Q: What does LAK ΔSCF on r²SCAN geometries give for an O atom (neighbours Zn at 1.88 Å (which has 4 O), Zn at 1.89 Å (3 O), Zn at 1.95 Å (4 O), Zn at 2.09 Å (5 O); 2.82 Å from the defect) at interstitial H (charge -1; as H on metal; nearest metals Zn at 1.6 Å, Zn at 1.8 Å, Zn at 3.0 Å, Zn at 3.0 Å and Zn at 3.2 Å) in amorphous Ga-Zn oxide (Ga:Zn = 1:5) (remark: not checked against measurements; a learned potential made the glass; usually not the lowest form at this charge; without the cell's charged background, about 0.2 eV higher per unit of positive charge)?
A: The O 1s BE shift vs. mean O BE of the defect-free film is -0.45 eV.

Task: estimate the rev-vdW-DF2 result for the reaction CCHCHCHCHCC* → CHCHCHC* + CHCC* on Al/Cu-terminated θ-CuAl₂(101) (remark: this method missed its lab check; the surface itself rearranges; the barrier may be far too high, as the path may not begin at the reactant's lowest pose).
Answer: energy barrier for the surface reaction from the adsorbed initial state 1.31 eV

Task: estimate the r²SCAN+rVV10 result for the band of the C-H stretch of CH bonded to two C and Ta (one mode per cell) at the reacting site after the step RuCp2 → Ru(C5H5)* + C5H5* on bare Ta(110) (1.2 nm² cell) (remark: such values missed their lab check in r2SCAN+rVV10; the product may have lower forms).
Answer: vibrational frequency in the harmonic approximation 3193 1/cm, Morse estimate of the anharmonic vibrational wave number 3063 1/cm and ν̃_harm with H replaced by ²H 2359 1/cm

Q: What does HSE06 on r²SCAN geometries give for an ordered alloy with C on 1 of 16 Ge sites in Ge [Fd3̄m] (electrically neutral F4̄3m cell of Ge₁₅C, shear loading along [112̄] on (111), fully relaxed apart from the imposed shear) (remark: not checked against measurements; a rough estimate, from a coarse k-mesh; earlier instabilities weren't tested)?
A: The τ_ideal (est. at r2SCAN γ_peak) is 6.33 GPa.

Q: What does r²SCAN on HSE06 geometries give for the Ga-Ga pair (Ga_Sn–Ga_Sn) in rutile SnO₂ [P4₂/mnm] (charge -1, spin 1/2, about Cs symmetry, nucleus: Sn with 6 O at 2.05 to 2.10 Å, 3.64 Å from the atom with the most spin) (remark: the isotropic part lacks core polarization)?
A: The Fermi contact term of the ¹¹⁹Sn hyperfine interaction is 19.4 MHz and the axial component b of the tin-119 hyperfine tensor (A∥ = A_iso + 2b) is -0.46 MHz.

Task: estimate the PBEsol on rescaled r²SCAN geometries result for an excess carbon atom in a-W₂C (in a single cell, highest saddle point of the easiest unbounded migration path, W neighbours at 1.91, 1.92, 2.10, 2.40 Å, ZPE-uncorrected) (remark: not checked against measurements; exchange with the host's own atoms wasn't searched, and may be easier; for H in metallic glasses such barriers are mostly above the measured ones; a learned potential made the glass).
Answer: permeation activation energy per atom relative to diamond 2.43 eV and diffusivity activation energy (E_a) 2.66 eV

Task: estimate the RPBE on rescaled rev-vdW-DF2 geometries result for subsurface interstitial S in stepped Mo(321) (S coverage of 1.8 atoms/nm², most favorable site 2.15 to 4.3 Å beneath the surface) (remark: the same calculation in rev-vdW-DF2 missed its lab check on pure metals; metastable, as a structure with a displaced host atom lies over 1 eV lower).
Answer: S incorporation energy referenced to gaseous H₂S minus H₂ (negative means exothermic) 3.87 eV and energy relative to the S adatom 6.24 eV

Task: estimate the HSE06 on r²SCAN geometries result for an O atom (bonded to 2 Ga and 1 Zn; 3.15 Å from the defect) at an O vacancy (charge 0; the missing O was bonded to 2 Ga and 1 Zn; nearest metals Ga at 1.5 Å, Ga at 1.7 Å, Zn at 2.5 Å, Ga at 3.5 Å and Ga at 3.8 Å) in amorphous GaZnO_x (Ga/Zn = 1/1) (remark: such values missed their lab check; a learned potential made the glass).
Answer: ¹⁷O quadrupolar coupling constant C_Q 6.46 MHz

Task: estimate the HSE06 result for the Ga-Ta pair (Ga_Zr–Ta_Zr) in monoclinic ZrO₂ (charge +1, spin 1/2, about C1 symmetry, nucleus: Zr with 7 O at 2.04 to 2.27 Å, 2.27 Å from the atom with the most spin) (remark: a lower, rearranged state exists; the isotropic part is numerically unsure by about 3 MHz; the isotropic part lacks core polarization).
Answer: ⁹¹Zr Fermi contact term A_iso 9.53 MHz

Q: What does r²SCAN give for vacancy-mediated migration of vanadium in RhAl [Pm3̄m] (occupying the Rh lattice site, associated with a missing Rh atom) (remark: not checked against measurements; an upper bound; activation energies built on it missed their lab check)?
A: The activation energy for migration in three dimensions is 3.63 eV and the highest transition-state energy among the impurity hops, referenced to the ground-state impurity–vacancy complex is 3.41 eV.

Q: What does RPBE//rev-vdW-DF2 give for the reaction Ru(dmpd)2* → Ru(dmpd)* + dmpd* on Ru(0001) precovered with 5.0 H per nm² (1.59 nm² cell, dmpd: 2,4-dimethylpentadienyl) (remark: the barrier may be far too high, as the path may not begin at the reactant's lowest pose; the search may have missed a lower arrangement of the layer; DFT didn't follow the whole path; the saddle is mainly another motion than the bond's breaking; the reactant is unbound in this method, so this means little)?
A: The energy barrier for the surface reaction from the adsorbed initial state is 1.11 eV.

Task: estimate the r²SCAN ΔSCF result for an O atom (bonded to 1 Si at 1.58 Å and 1 Al at 1.74 Å with an angle of 142°; bonded to the added Al; 3.6 Å into the amorphous SiO2 from the electrode's outer plane) at Al on Si's site (3.0 Å into the amorphous SiO2 from the electrode's outer plane) in a stack of W(110)/a-SiO₂/W(110) stack with 1.8 extra O atoms per nm² (remark: atoms' shifts narrowly missed their lab check; one small model of the interface; the stack has a lower, rebuilt form; includes a wider rearrangement of the stack; the shift's zero is unsure by a few tenths of an eV).
Answer: O 1s core-level shift relative to the mean binding energy 3 to 5.5 Å from the metal in defect-free amorphous SiO₂ -1.10 eV

Task: estimate the HSE06 on r²SCAN geometries result for an In atom (with a share of the trapped electrons; neighbours O at 2.14, 2.29, 2.37 and 2.49 Å; H at 2.03 Å; nearest metal Ga at 2.77 Å; 1.65 Å from the defect) at an O vacancy holding one H (charge -1; as H on metal; the missing O was bonded to 1 In and 2 Ga; nearest metals In at 1.7 Å, Ga at 1.9 Å, Ga at 2.4 Å, In at 3.2 Å and Ga at 3.4 Å) in amorphous InGaO_x (In/Ga = 2/1) (remark: such values missed their lab check, which had only other elements; a learned potential made the glass; it may ionize in a larger cell; metals trap two of the electrons, and in HSE06 such forms are almost never as stable as charge +1).
Answer: C_Q(¹¹⁵In) -258 MHz and electric field gradient asymmetry parameter 0.77

Q: What does r²SCAN give for wz-CdS (P6_3mc) with Ga substituting on 6.25% of the Cd sites, 1.2×10²¹ cm⁻³ (neutral dopants in a periodic supercell, undoped r2SCAN+rVV10 lattice parameters) (remark: the same calculation in HSE06 missed its lab check)?
A: The relative SOC correction to m_opt for the undoped host with rigid bands at the same electron concentration n is 0.0 %.

Task: estimate the HSE06 result for V_N near the SiO₂/GaN interface on the polar faces of GaN (0.7 Å into the GaN from interface 2, the N face, (000-1), of GaN against SiO2, total charge +1, reaction: among the atoms of the N vacancy + H2, a step that breaks Ga-H and Si-H and forms Ga-H and Si-H) (remark: one path at one site in one model; the products have a lower arrangement; not checked against measurements).
Answer: reaction energy ΔE_r (E_FS − E_IS) 0.45 eV

Task: estimate the optB88-vdW//rev-vdW-DF2 result for the reaction Ni(CH2CHCH2)(Cp)* → Ni(CH2CCH2)(Cp)* + H* on Ni-terminated δ-Ni2Si(100) (axes b < a < c) precovered with 5.7 CH3 per nm² (cell cross-section 1.05 nm^2) (remark: the same calculation in rev-vdW-DF2 missed its lab check on clean surfaces' barriers; the layer rearranges into a higher form than its reference, and a lower one may exist; any barrier to entering the layer is left out).
Answer: apparent activation energy relative to the gas-phase reactant -0.01 eV

Task: estimate the LAK on r²SCAN geometries result for an O atom (bonded to 1 In and 2 Ga; 3.45 Å from the defect) at interstitial H (charge -1; as a hydroxyl; nearest metals Ga at 2.4 Å, Ga at 2.5 Å, Ga at 2.6 Å, Ga at 2.6 Å and In at 2.8 Å) in amorphous InGaO_x (In/Ga = 1/2) (remark: such values missed their lab check; a learned potential made the glass; metals trap two of the electrons, and in HSE06 such forms are almost never as stable as charge +1; includes a lasting rearrangement of the glass).
Answer: ¹⁷O quadrupolar coupling constant C_Q 4.30 MHz

Task: estimate the rev-vdW-DF2 result for SiH₃CH₃ adsorbed on Si-terminated PtSi(011) (b < a < c) precovered with 15.8 Si nm⁻² (cell cross-section 1.58 nm^2) (remark: the search may have missed a lower arrangement of the layer).
Answer: q_Bader(ads) -0.03 e, ΔΦ_ads -0.05 eV and highest unscaled harmonic adsorbate frequency ω_max 3018 1/cm

Q: What does LAK on r²SCAN geometries give for Ti-doped 4H-SiC (P6₃mc, 1.56% of C sites substituted, 7.6×10²⁰ cm⁻³) (periodic supercell, dopant charge state q = 0, k site next to 4 Si, undoped r2SCAN cell parameters, site point group C_s, SOC not included) (remark: not checked against measurements)?
A: The VBM shift upon doping, with host-core alignment is -0.081 eV, the retained spectral weight at the valence band maximum (VBM) is 87 %, the atom-projected weight of Ti at the valence band edge E_V is 1.3 %, the conduction-band shift ΔE_c relative to the undoped crystal, aligned at the host cores is 0.047 eV, the band-unfolding weight of the CBM state is 66 % and the Ti character of the CBM is 22 %.

Q: What does r²SCAN on HSE06 geometries give for Si-site Cd in low quartz (SiO₂) (charge -1, spin 1/2, about C1 symmetry, nucleus: O with 2 Si at 1.60 to 1.62 Å, 2.55 Å from the atom with the most spin) (remark: in a test radical the isotropic part was over 25% off the all-electron value)?
A: The ¹⁷O A_iso is -6.33 MHz and the ¹⁷O dipolar hyperfine coupling T (A∥ = a_iso + 2T) is -11.5 MHz.

Q: What does harmonic transition-state theory on RPBE//rev-vdW-DF2 give for the reaction Ir(EtCp)(chd)* → Ir(cyclo[C(CHCH3)CHCHCHCH])(chd)* + H* on Ir(211) (chd: 1,3-cyclohexadiene) (remark: an adsorbate's ring lies on the surface, and has nearly left its metal; the saddle is mainly another motion than the bond's breaking)?
A: The base-10 logarithm of the forward reaction rate constant in s⁻¹ at 200 °C is 8.4, the base-10 logarithm of the forward reaction rate constant in s⁻¹ at 300 °C is 9.1, the base-10 logarithm of the forward reaction rate constant in s⁻¹ at 400 °C is 9.5 and the log10 of the backward rate constant in site⁻¹ s⁻¹ at 300 °C and unit coverages is -1.5.

Q: What does RPBE//rev-vdW-DF2 give for Ru(C₆H₆)* dissociation to Ru* + C₆H₆* over Al/Ru-terminated RuAl(110)?
A: The energy barrier for the surface reaction from the adsorbed initial state is 1.65 eV.

Q: What does LDA give for the PtSSe-on-PtS₂ bilayer, AbC BcA stacked, with the PtSSe layer ordered S-Pt-Se upward (registry given bottom first, anions in caps, strained to a shared lattice constant a) (remark: not checked against measurements)?
A: The total energy relative to the AbC AbC-stacked bilayer is 127.26 meV per unit cell, the d_int (distance between the layers' facing atomic planes) is 2.875 Å, the potential step ΔV (upper minus lower vacuum) is 662.6 mV, the interlayer shear mode (SM) frequency for rigid layers is 12.3 1/cm and the rigid-layer LBM frequency is 31.0 1/cm.

Q: What does LAK on r²SCAN+rVV10 geometries give for HfS2 (P-3m1) with Cl on 2.08% of the S sites (6.2×10²⁰ cm⁻³) (bulk layered crystal, periodic array of neutral dopants, at the undoped r2SCAN+rVV10 lattice, no spin-orbit coupling) (remark: the same calculation in HSE06 missed its lab check)?
A: The calculated change in the gap between the host-like VBM and CBM on doping is 0.035 eV.